With r2SCAN+rVV10, we obtain for La6As2PS3 (space group C2/m) a field gradient Vzz (As) of 1.20 ×10²¹ V/m², a field gradient's asymmetry (As) of 0.07, a quadrupole coupling size (As) of 9.05 MHz, a highest NQR line (As) of 4.53 MHz, a field gradient Vzz (P) of 0.50 ×10²¹ V/m² and a field gradient's asymmetry (P) of 0.04.